compound, space group, theory, volume-normalized absorption cross section of a small nanosphere in water (400–700 nm) [μm²/μm³], volume-normalized absorption cross section of a small nanosphere in water (700–1350 nm) [μm²/μm³]
IrCu2Zn5, "I4/mmm, no. 139", r²SCAN, 21, 3.4
CaPd2Ag, "P4/mmm, no. 123", r²SCAN, 18, 7.1
Ca3Ni6PdB2, "R-3m, no. 166", r²SCAN, 22, 5.2
Sc4GeC2Bi, "P-6m2, no. 187", r²SCAN, 17, 5.0
Ta3VMo2, "P4/mmm, no. 123", r²SCAN, 12, 4.4
Ti4CSb, "C2/c, no. 15", r²SCAN, 14, 4.9
Pt7Sn3, "C2/m, no. 12", r²SCAN, 12, 2.9
Ir5PdAl6, "Cmmm, no. 65", r²SCAN, 18, 6.8